the decomposition of chemisorbed or physisorbed SiHI to surface-bound SiH and I on Ni/Si-terminated NiSi(111) was studied in r2SCAN+rVV10//rev-vdW-DF2 (remark: the same calculation in rev-vdW-DF2 missed its lab check), where its activation barrier relative to the adsorbed reactant equals 0.36 eV.
Within r2SCAN+rVV10//rev-vdW-DF2, the surface reaction NH$_2$(a) → NH(a) + H(a) on Ir(111) at a pre-existing NH coverage of 5.8 nm⁻² (slab area 1.03 × 10⁻¹⁴ cm² per cell) (remark: the same calculation in rev-vdW-DF2 missed its lab check on clean surfaces' barriers) is found to have an activation barrier relative to the adsorbed reactant of 1.30 eV, an activation barrier for the back reaction starting from separately adsorbed products of 1.37 eV and an E$_{TS}$(covered) − E$_{TS}$(clean), both relative to the gas phase of 0.92 eV.